First-principles data

Formula	Symmetry	Functional	Result
BaMgIn	#62	r²SCAN	volume-specific absorption cross-section σ_abs/V of a small sphere in H₂O (400–700 nm) 19 μm²/μm³; volume-specific absorption cross-section σ_abs/V of a small sphere in H₂O (700–1350 nm) 6.3 μm²/μm³
CuSbS2	#2	r2SCAN + spin-orbit coupling	spin splitting of the valence band 0.00 meV; spin-splitting parameter α of the valence band 0.00 eV Å; conduction-band spin splitting 0.00 meV; spin-splitting parameter α of the conduction band 0.00 eV Å